According to PBEsol+DMFT at 600 K with a fixed double counting, paramagnetic, MnMoC (Pna2₁) (double counting: fixed, bands: pbesol, kelvin: 600) has an E_g (DMFT, paramagnetic) of 0.0 eV, a DMFT long-time local moment along one axis in the paramagnetic state, maximum over sites of 2.02 μB and a highest DMFT-calculated instantaneous local moment along the quantization axis of 2.72 μB.

According to PBEsol+DMFT at 600 K with J = 0.95 eV and a fixed double counting, paramagnetic, VMn (Pm-3m) (j: 0.95, double counting: fixed, bands: pbesol, kelvin: 600) has an E_g (DMFT, paramagnetic) of 0.0 eV, a DMFT mass renormalization of 1.78, a Sommerfeld constant per formula unit calculated within DMFT of 6.1 mJ/(mol K²), a DMFT long-time local moment along one axis in the paramagnetic state, maximum over sites of 0.68 μB and a highest DMFT-calculated instantaneous local moment along the quantization axis of 2.32 μB.

According to r2SCAN+DMFT at 600 K with a fixed double counting, paramagnetic, MnTi₁₇O₃ (R3m) (double counting: fixed, bands: r2scan, kelvin: 600) has an E_g (DMFT, paramagnetic) of 0.0 eV and an instantaneous local moment (DFT+DMFT) of 3.26 μB.

According to PBEsol+DMFT at 600 K with a fixed double counting, paramagnetic, NdFeSi (P4/nmm) (remark: 4f levels left out; 4f moments left out) has an E_g (DMFT, paramagnetic) of 0.0 eV, a DMFT mass renormalization of 1.50, a Sommerfeld constant per formula unit calculated within DMFT of 12.6 mJ/(mol K²), an instantaneous local moment (DFT+DMFT) of 1.9 μB and a long-lived local magnetic moment (DMFT) of 0.70 μB.

According to r2SCAN+DMFT at 600 K with a fixed double counting, paramagnetic, MnTi₇C₈ (Fm3̄m) (double counting: fixed, bands: r2scan, kelvin: 600) has an E_g (DMFT, paramagnetic) of 0.0 eV and an instantaneous local moment (DFT+DMFT) of 2.66 μB.

According to PBEsol+DMFT at 600 K with a fixed double counting, paramagnetic, FeTh₂C₂ (I4/mmm) (double counting: fixed, bands: pbesol, kelvin: 600) has an E_g (DMFT, paramagnetic) of 0.0 eV, a DMFT long-time local moment along one axis in the paramagnetic state, maximum over sites of 2.11 μB and a highest DMFT-calculated instantaneous local moment along the quantization axis of 2.49 μB.

According to r2SCAN+DMFT at 600 K with a fixed double counting, paramagnetic, NiCu₂SiS₄ (Fmm2) (double counting: fixed, bands: r2scan, kelvin: 600) has an E_g (DMFT, paramagnetic) of 0.0 eV, a DMFT long-time local moment along one axis in the paramagnetic state, maximum over sites of 0.73 μB and a highest DMFT-calculated instantaneous local moment along the quantization axis of 1.09 μB.

According to PBEsol+DMFT at 600 K, paramagnetic, V₃Ti₄N₈ (R3̄m) (double counting: following, bands: pbesol, kelvin: 600) has an E_g (DMFT, paramagnetic) of 0.0 eV.

At the r2SCAN+DMFT at 600 K with U = 2.7 eV and J = 0.48 eV, paramagnetic level, Nb₂La₂O₇ (Fd3̄m) (u: 2.7, j: 0.48, double counting: following, bands: r2scan, kelvin: 600) shows an E_g (DMFT, paramagnetic) of 0.0 eV, a DMFT long-time local moment along one axis in the paramagnetic state, maximum over sites of 0.86 μB and a highest DMFT-calculated instantaneous local moment along the quantization axis of 1.47 μB.

At the r2SCAN+DMFT at 600 K with a fixed double counting, paramagnetic level, Ni4AlSi3 (R3) shows an E_g (DMFT, paramagnetic) of 0.0 eV, a DMFT mass renormalization of 1.11 and a DMFT long-time local moment along one axis in the paramagnetic state, maximum over sites of 0.00 μB.

According to PBEsol+DMFT at 600 K with J = 0.69 eV and a fixed double counting, paramagnetic, antiperovskite Co₃MgC (j: 0.69, double counting: fixed, bands: pbesol, kelvin: 600) has an E_g (DMFT, paramagnetic) of 0.0 eV, a DMFT mass renormalization of 1.84, a Sommerfeld constant per formula unit calculated within DMFT of 21.7 mJ/(mol K²), a DMFT long-time local moment along one axis in the paramagnetic state, maximum over sites of 0.32 μB and a highest DMFT-calculated instantaneous local moment along the quantization axis of 1.40 μB.

According to PBEsol+DMFT at 600 K, paramagnetic, V₂LaLi₂O₆ (P4/mmm) (double counting: following, bands: pbesol, kelvin: 600) has an E_g (DMFT, paramagnetic) of 0.0 eV, a DMFT mass renormalization of 2.47, a Sommerfeld constant per formula unit calculated within DMFT of 30.8 mJ/(mol K²), a DMFT long-time local moment along one axis in the paramagnetic state, maximum over sites of 0.95 μB and a highest DMFT-calculated instantaneous local moment along the quantization axis of 1.76 μB.

According to r2SCAN+DMFT at 600 K, paramagnetic, MnSrN₂ (P2₁/c) (double counting: following, bands: r2scan, kelvin: 600) has an E_g (DMFT, paramagnetic) of 0.0 eV, a long-lived local magnetic moment (DMFT) of 0.77 μB and an instantaneous local moment (DFT+DMFT) of 2.05 μB.

According to PBEsol+DMFT at 600 K with U = 6.1 eV, J = 0.35 eV and a fixed double counting, paramagnetic, CrCo₂Ge Heusler alloy (u: 6.1, j: 0.35, double counting: fixed, bands: pbesol, kelvin: 600) has an E_g (DMFT, paramagnetic) of 0.0 eV, a DMFT mass renormalization of 1.81, a Sommerfeld constant per formula unit calculated within DMFT of 45.9 mJ/(mol K²), a DMFT long-time local moment along one axis in the paramagnetic state, maximum over sites of 1.12 μB and a highest DMFT-calculated instantaneous local moment along the quantization axis of 2.06 μB.

At the PBEsol+DMFT at 600 K with U = 8.1 eV and a fixed double counting, paramagnetic level, Ti₈Ni₂MgLiN₁₂ (C2/m) (u: 8.1, double counting: fixed, bands: pbesol, kelvin: 600) shows an E_g (DMFT, paramagnetic) of 0.0 eV, a DMFT mass renormalization of 2.73, a Sommerfeld constant per formula unit calculated within DMFT of 93.3 mJ/(mol K²), a DMFT long-time local moment along one axis in the paramagnetic state, maximum over sites of 0.56 μB and a highest DMFT-calculated instantaneous local moment along the quantization axis of 1.38 μB.

According to PBEsol+DMFT at 600 K with a fixed double counting, paramagnetic, ThFe2SnC (Cmcm) (double counting: fixed, bands: pbesol, kelvin: 600) has an E_g (DMFT, paramagnetic) of 0.0 eV, a DMFT mass renormalization of 2.20, a Sommerfeld constant per formula unit calculated within DMFT of 29.1 mJ/(mol K²), a DMFT long-time local moment along one axis in the paramagnetic state, maximum over sites of 0.91 μB and a highest DMFT-calculated instantaneous local moment along the quantization axis of 1.99 μB.